First-principles data

At the DFT (LDA) level, wurtzite AlN with Ca on 4.17% of the cation sites and Ti on 4.17% of the cation sites (stress-free, one quasi-random Al44Ca2Ti2N48 cell) (remark: not checked against measurements) shows an a-axis length of 3.125 Å and a cell parameter c of 4.963 Å.
At the rev-vdW-DF2//r2SCAN+rVV10 level, the ligand transfer O* + MoF6 → O-MoF5* + F*, which hands F to a top Zn atom (originally bonded to 3 O) on adsorbate-free wurtzite ZnO(10-10) (1.34 nm² cell) (remark: not checked against measurements) shows an initial-state adsorption energy E_ads (negative values indicate binding) of -1.76 eV and a reaction energy relative to the separated reactants of -1.63 eV.
At the r2SCAN+rVV10 level, Yb in place of Ga at the 180° domain wall on (10-10) in wurtzite GaN (the zigzag inversion boundary IDB*, charge 0, one defect per 99 Å² of wall, wall moving held flat) (remark: not checked against measurements) shows a barrier to the wall stepping through the defect in the more favourable direction of 3.355 eV, an E_a for the wall step through the defect, harder direction of 3.532 eV, a largest overall uphill energy for the domain wall to get past the defect, easier of the two directions of 3.552 eV, a maximum cumulative energy rise as the domain wall passes the defect, harder direction of 3.571 eV and a domain-wall propagation barrier in the absence of the defect, at equal wall area of 3.439 eV.
According to r2SCAN+rVV10, initially bare Si0.5Ge0.5(100), with buckled dimers (p(2×2)), after adsorbing 6.5 HCl per nm² (1.23 nm² cell) (remark: a rebuilt layer, which a real surface needn't reach; one random arrangement of the alloy; this method missed its lab check on level shifts) has a shift of the vacuum level from the unmodified surface, relative to the potential deep in the slab of 0.31 eV.
At the transition-state theory on r2SCAN+rVV10 level, bis(ethylcyclopentadienyl)ruthenium adsorbed on a full inhibitor layer of pyrrole (bound by pyrrole → C4H4N* + ½ H2; 4.0 per nm²), less one molecule per cell, on clean (111) facet of Cu (1.48 nm² cell) (remark: not checked against measurements; with estimated vibrations) shows an Arrhenius E_des for intact molecular desorption at 250 °C of 1.00 eV, a log10 of the attempt frequency for molecular desorption in s⁻¹ at 250 °C of 18.2, a log10[k_des,mol (s⁻¹)] at 150 °C of 6.4, a log10[k_des,mol (s⁻¹)] at 250 °C of 8.7 and a log10[k_des,mol (s⁻¹)] at 350 °C of 10.2.
According to DFT (r2SCAN), a Ga atom (bonded to 5 O; 3.58 Å from the defect) at an O vacancy (charge 0; the missing O was bonded to 1 In, 1 Ga and 2 Zn; nearest metals In at 1.4 Å, Zn at 1.8 Å, Zn at 2.6 Å, Ga at 3.0 Å and Ga at 3.6 Å) in amorphous oxide with a metal composition of In:Ga:Zn = 3:1:2 (remark: such values missed their lab check; a learned potential made the glass) has a C_Q (e²qQ/h) of ⁷¹Ga of -12.5 MHz and a quadrupolar asymmetry parameter η_Q of 0.78.
According to RPBE-D3//r2SCAN+rVV10, AlMe3 adsorbed on amorphous Ta2O5 with 4.7 OH per nm² (coverage 0.79 per nm², intact) (remark: not checked against measurements; one small patch, and a learned potential made the glass; counts from the monomer, though the vapour can be largely dimers; the surface is metastable, as it has a lower form) has an E_ads (negative for stable adsorption) of -1.66 eV.
At the PBEsol ΔSCF on r2SCAN+rVV10 geometries level, a C atom (in C9H24N3Zr; bonded to 2 H, N and C; one of 3 alike) of the adsorbed product of the step O-H* + Zr(NEtMe)4 → O-Zr(NEtMe)3* + HNEtMe on α-cristobalite SiO2(101) with 4.9 single silanols per nm² (coverage 0.61 per nm²) (remark: not checked against measurements; the product may have lower forms) shows a core-level C 1s binding-energy shift (relative to C bonded to 2 H, N and C in gaseous Zr(NEtMe)4) of 0.05 eV.
At the DD-PBE0 level, a-InGaZnO₄ + 1 H2O (incorporated molecularly or as 2 OH) (remark: a learned potential made the glass; not checked against measurements, and a related check on crystals missed) shows a standard deviation over sites beside voids of the energy as two hydroxyls less that as the whole molecule of 0.19 eV.
According to PBE0-D3(BJ)//ωB97X-D3(BJ), the gas-phase dissociation Ta(NtBu)(OH)3 → Ta(OH)3 + NtBu (remark: not checked against measurements) has a ΔE_diss(0 K) of 5.88 eV.
At the transition-state theory on r2SCAN+rVV10 (no better than guessing on published processes) level, the initial uptake of MoCl5 after the inhibitor acetylacetone (enol) (100 Pa; a full layer wherever it stays) on clean Mo(110) vs. a-Si₃N₄, σ(NH₂) = 4.3 nm⁻², σ(NH) = 4.3 nm⁻² (precursor at 10 Pa) (remark: this method missed its lab check on sticking probabilities; first steps on ideal surfaces, not a film's selectivity; one patch of a glass that a learned potential made; the slab has a lower form; this approach missed its lab check on selectivity; uptake on Mo(110) is rough; uptake on Si3N4 may be too high) shows a base-10 logarithm of the uptake rate on Mo(110) relative to Si₃N₄ at 250 °C of 0.0.
At the one-shot HSE06 on r2SCAN+rVV10 orbitals and geometries level, an unsupported 6-cation-layer HfO₂ (101) slab cleaved from the tetragonal P42/nmc phase (indexed on a 3.6 × 3.6 × 5.2 Å cell, bare, doped with 1 Si for Hf per 45 Å² cell, dopants in the second cation layer) (remark: the same calculation in r2SCAN+rVV10 missed its lab check) shows a ΔE_seg of Si from the film centre (favourable if < 0) of -0.247 eV per Si.
According to ωB97M-V//ωB97X-D3(BJ), the gas-phase dissociative electron attachment e⁻ + TaCl2Br2 → TaCl2Br + Br⁻ (remark: not checked against measurements; a ground state's spin is unsure) has a thermodynamic energy threshold E_thr at 0 K of 0.47 eV.
According to DFT (PBEsol), perovskite SrTiO3 with 1 Mg for Ti and 2 Nb for Ti in 4 formula units (lowest arrangement found, stress-free, space group P1, pseudocubic axes a ≤ b ≤ c) (remark: not checked against measurements) has a unit-cell dimension a of 3.944 Å, a lattice constant b of 3.964 Å, a unit-cell edge length c of 3.972 Å, a volume per formula unit of 62.10 Å³, a mean octahedron–anion–octahedron bond angle of 164.3 ° and a maximum absolute deviation of the lattice angles α, β, γ from 90° of 0.1 °.
According to B2GP-PLYP-D3(BJ)//ωB97X-D3(BJ), the gas-phase dissociative electron attachment e⁻ + SnH2(OMe) → SnH(OMe) + H⁻ (remark: not checked against measurements) has a thermodynamic energy threshold E_thr at 0 K of 0.85 eV.
According to r2SCAN-D4//PBE0-D3(BJ), gaseous MnF has an energy of the broken-symmetry quintet relative to the septet of 78.7 kJ/mol.
At the r2SCAN+rVV10 level, the reaction PH3 → PH2* + H* (opening one of the surface's Si-Si bonds) on H-terminated Si(110) (one H per top-layer Si atom) (1.25 nm² cell) shows an interatomic distance across the newly formed P–Si bond in the relaxed product of 2.27 Å and an interatomic distance across the newly formed H–Si bond in the relaxed product of 1.49 Å.
At the PBE0-D3(BJ) on r2SCAN+rVV10 geometries level, the reaction Si-O + H2 → Si-H + H-O of one molecule with one Si-O bond in methylated silica glass (SiCOH) with three Si atoms for every two methyl groups (simulation cell Si₂₇C₁₈O₄₅H₅₄) (mean over 3 typical bonds) (remark: the same calculation in r2SCAN+rVV10 missed its lab check on reaction energies; the glass is a bond-switching model) shows a ΔE_r with respect to the isolated gas molecule and the empty glass host (exothermic if < 0) of 1.11 eV.
At the r2SCAN+rVV10 level, barium-doped tetragonal Hf₀.₅Zr₀.₅O₂ (space group P42/nmc) with Ba on 3.12% of its cation sites and compensating vacancies on 1.56% of its O sites (clamped to the polar phase's (001) plane at 0% biaxial strain, in its own lowest orientation, one quasi-random Zr16Hf15BaO63 cell) (remark: the tetragonal cell is distorted, and is tetragonal only on average) shows an effective CN of Ba of 8.4, a mean bond length at Ba sites of 2.633 Å, an effective CN of Hf of 6.4, a mean bond length at Hf sites of 2.122 Å, an effective CN of Zr of 6.7 and a mean bond length at Zr sites of 2.156 Å.
According to hybrid DFT (HSE06), a Si atom (bonded to 1 Si at 2.33 Å and 3 Ge at 2.41 to 2.42 Å; 2.4 Å into the Si0.25Ge0.75 from the interface) in a stack of SiO₂/relaxed Si₀.₂₅Ge₀.₇₅(001) (remark: one small model of the interface; the alloy is an ordered stand-in) has a silicon partial atomic charge (IAO scheme, ground state) of 0.01 e.
According to hybrid DFT (HSE06), interstitial fluorine in amorphous indium zinc oxide (In:Zn = 1:2) (at a site where it rests at charge -1 as a fluoride ion, with F bonded to Zn at 2.08 Å, Zn at 2.26 Å, Zn at 2.29 Å, Zn at 2.31 Å, Fermi level at the conduction band minimum, against ½F2) (remark: a learned potential made the glass; not checked against measurements; one site in one model) has a defect formation energy, q = -1 of -2.69 eV.
At the optB88-vdW//rev-vdW-DF2 level, the reaction CH3N(CH2)CH2CHN(C)CH3* → CH3N(C)CHCH2N(CH2)CH2* + H* on Al/Co-terminated CoAl(110) (remark: not checked against measurements) shows a ΔE_r (each adsorbed species calculated separately) of -0.15 eV.
According to PBE0-D3(BJ)//ωB97X-D3(BJ), gaseous BCl3(PH3) (name: trichloro(phosphine)boron) (remark: not checked against measurements; DFT may falsely share the charge between the ion's pieces) has an adiabatic ionisation potential (AIP) for forming the cation as weakly bound fragments of 9.37 eV.
According to PBE0-D3(BJ)/SMD//B3LYP-D4, Si–O scission in Si(OH)₃-OH by HCl(aq) (3 further explicit waters, etchant at 1 mol/L, its parts already together, an alternative to the lowest path found, direct path with no adduct) (remark: this method missed its lab check) has a ΔG‡(25 °C, largest rise from reactants or any earlier minimum) of 79.2 kJ mol⁻¹.